DFT results

- an N dangling bond (backed by three Ga) with added F near the interface of SiO2 on the polar faces of Al0.25Ga0.75N, 1.1 Å into the Al0.25Ga0.75N from interface 2, the N face, (000-1), of Al0.25Ga0.75N against SiO2: HISS (remark: one site in one model; the site was built around H, so may be tight; a lower structure may be missing; the passivant doesn't stay bonded at the defect; the defect moves or rebonds away from this site; not checked against measurements) energy required to remove the F atom to a free neutral atom at fixed defect charge -1 2.11 eV, binding energy relative to an isolated F atom with the Fermi level at midgap of Al0.25Ga0.75N (positive = bound) 2.01 eV, energy cost of removing the bound F as a free atom with E_F at the conduction band edge of Al0.25Ga0.75N 3.81 eV
- adsorbate-free Ru(0001), N atom (bonded to 2 C and Si; one of 2 alike) of intact adsorbed SiH2(NEt2)2, surface concentration Γ = 0.63 nm⁻²: PBEsol ΔSCF on r²SCAN+rVV10 geometries (remark: not checked against measurements; at best metastable, as a reacted form is lower) core-level N 1s binding-energy shift (relative to N bonded to 2 C and Si in gaseous SiH2(NEt2)2, after adding the adsorbate-free surface's work function) -0.15 eV